{"compound": "monoclinic ScIn2Ga4AlAs8", "space_group": "Pm", "method": "DFT (LDA)", "average volume per atom [Å^3/atom]": 24}
{"compound": "monoclinic Li2BaCd2Ge2", "space_group": "C2/m", "method": "DFT-PBEsol", "average volume per atom [Å^3/atom]": 22}